Computed values

tetragonal Ta₂OsSi in P4₂/n, (100) face / DFT (r2SCAN) / work function: 4.65 eV